LAK run on siderite (iron(II) carbonate) in #167, under biaxial strain of -1.6% in the (0001) plane finished: magnetic moment = 0.8 μB/atom